Simulation summary

GeSb₂Se₂Te₂, sheet, biaxially strained in plane by +1.5%; TPSS (remark: doubtful); electron affinity (EA) 5.45 eV
tin diselenide, sheet; PBE; electron affinity (EA) 5.25 eV
bismuth selenide, sheet, biaxially strained in plane by +3.2%; PBEsol; electron affinity (EA) 4.80 eV
NbVS₄, sheet; rSCAN; electron affinity (EA) 5.97 eV
GeS, sheet, +1.6% uniaxial strain in its plane, at right angles to a shortest lattice vector, other dimensions held; LDA; electron affinity (EA) 3.82 eV
Pt₃TeSSe₄, sheet, -0.8% uniaxial strain along the shortest lattice vector; PBE (remark: doubtful); electron affinity (EA) 4.60 eV
BiSbSTe₂, sheet; PBE (remark: doubtful); electron affinity (EA) 5.04 eV
GeSiCS, sheet; PBEsol (remark: doubtful); electron affinity (EA) 3.29 eV
AuGaBr4, sheet, on the lattice of AgGaBr4; HSE06; electron affinity (EA) 4.45 eV
tin monoxide, sheet; PBE+D3(BJ); electron affinity (EA) 2.86 eV
Bi2SeTe2, sheet; optB88-vdW (remark: doubtful); electron affinity (EA) 5.09 eV
PbCl2, sheet; RPBE; electron affinity (EA) 4.17 eV
lead selenite, sheet, biaxially strained in plane by +3%; PBE0@PBE; electron affinity (EA) 1.71 eV
GeTe, sheet; PBE; electron affinity (EA) 3.24 eV
Bi₂PbSe₄, sheet, uniaxial strain of +3% in the sheet plane, transverse to the shortest primitive vector; PBE; electron affinity (EA) 5.19 eV
GaBiSnSe₄, sheet, lattice fixed to that of SnBiSbSe₄; LDA (remark: doubtful); electron affinity (EA) 5.55 eV
AsSbSe₂Te, sheet; optB86b-vdW (remark: doubtful); electron affinity (EA) 4.86 eV
GeSSe, sheet; PBE (remark: doubtful); electron affinity (EA) 5.61 eV
Hf3TiSSe7, sheet; PBE; electron affinity (EA) 5.40 eV
hafnium diselenide, sheet; PW91; electron affinity (EA) 5.00 eV
Ti₂N₂ClBr, sheet, lattice fixed to that of Zr₂N₂ClBr; HSE06 (remark: doubtful); electron affinity (EA) 5.58 eV
BiSbTe₃, sheet, biaxially strained in plane by +1.5%; HSE06@PBE; electron affinity (EA) 4.33 eV
ScSbSeTe₂, sheet; r2SCAN (remark: doubtful); electron affinity (EA) 4.10 eV
AuHO₂, sheet, uniaxially strained by +1.5% along a shortest lattice vector, transverse dimensions unchanged; PBEsol (remark: doubtful); electron affinity (EA) 5.23 eV